Simulation summary

MACE-MPA-0 (machine-learned potential) gives a neutral H vacancy defect in monoclinic CsRbHOCl (Cm) (relative to the pure elements, supercell of 30 atoms) (remark: doubtful) a defect formation enthalpy ΔH_f of 2.70 eV.

SevenNet-0 (machine-learned potential) predicts that a neutral Ta vacancy defect in orthorhombic LaTaN₂O (Pbcm) (relative to the pure elements, supercell of 40 atoms) has a defect formation enthalpy ΔH_f of 11.17 eV.

MACE-MPA-0 (machine-learned potential) gives a neutral Zr vacancy defect (6-fold site) in monoclinic Zr₁₀CrSb₄As (C2) (relative to the pure elements, supercell of 32 atoms) a defect formation enthalpy ΔH_f of 0.99 eV.

PET-OMat-S (machine-learned potential) gives neutral antisite As on the Sb sublattice in orthorhombic Al₆As₅Sb (Pmm2) (relative to the pure elements, supercell of 48 atoms) a defect formation enthalpy ΔH_f of -0.78 eV.

r2SCAN+D3(BJ)-ATM gives neutral interstitial Ca in tetragonal CaHfAg₂Sb₄ (P4mm) (relative to the pure elements, supercell of 32 atoms) (remark: doubtful: it includes the strain energy of another functional's geometry) a defect formation enthalpy ΔH_f of 0.90 eV.

HSE06 predicts that a neutral Zn vacancy defect (next to 1 Ag, 1 Hf and 12 Zn) in orthorhombic HfAgZn₁₄ (Amm2) (relative to the pure elements, supercell of 32 atoms) (remark: doubtful: it includes the strain energy of another functional's geometry) has a defect formation enthalpy ΔH_f of 0.73 eV.

HSE06 gives neutral interstitial Al in tetragonal BaAuAl₆ (P4/mmm) (relative to the pure elements, supercell of 32 atoms) (remark: doubtful: it includes the strain energy of another functional's geometry) a defect formation enthalpy ΔH_f of 1.33 eV.

PBEsol predicts that a neutral C interstitial in tetragonal Ta₅Mo (P4/mmm) (supercell size: 24 atoms, chemical potential limit: Mo-rich) has a defect formation enthalpy ΔH_f of -0.79 eV.

r2SCAN+SOC gives neutral antisite In on the Ag sublattice in cubic YScAgIn (F4̄3m) (relative to the pure elements, supercell of 32 atoms) a defect formation enthalpy ΔH_f of -0.33 eV.

vdW-DF3-opt2 gives neutral antisite Ge on the Cu sublattice (site 2 of 2) in orthorhombic La₂Cu₃Ge (Fmmm) (relative to the pure elements, supercell of 36 atoms) (remark: doubtful: it includes the strain energy of another functional's geometry) a defect formation enthalpy ΔH_f of -1.16 eV.

PET-OMAD-S (machine-learned potential) predicts that a neutral Ta-on-Ru antisite (8-fold site) in Ti3TaRu4 (P4/mmm) (32-atom cell, from the pure elements) has a defect formation enthalpy ΔH_f of 1.96 eV.

r2SCAN gives a neutral In vacancy defect (next to 2 In and 10 Ti) in orthorhombic Ti₅In₃ (Cmmm) (supercell size: 32 atoms, chemical potential limit: In-rich) a defect formation enthalpy ΔH_f of 2.99 eV.

r2SCAN gives a neutral Zn vacancy defect (site 4 of 7) in trigonal ordered Hg₀.₁₂₅Zn₀.₈₇₅S₀.₅Te₀.₅ (P3m1) (relative to the pure elements, supercell of 48 atoms) a defect formation enthalpy ΔH_f of 1.84 eV.

PBEsol gives a neutral O interstitial in La2Ni (C2/m) (30-atom cell, La-rich) a defect formation enthalpy ΔH_f of -3.60 eV.

r2SCAN gives neutral antisite Ga on the Sb sublattice (site 1 of 5) in trigonal Ga₃Al₃AsSb₅ (P3m1) (relative to the pure elements, supercell of 36 atoms) a defect formation enthalpy ΔH_f of 1.56 eV.

LDA predicts that a neutral Au vacancy defect (site 3 of 4) in tetragonal PdAu₉Ag₂ (P4/mmm) (relative to the pure elements, supercell of 24 atoms) (remark: doubtful: it includes the strain energy of another functional's geometry) has a defect formation enthalpy ΔH_f of 1.52 eV.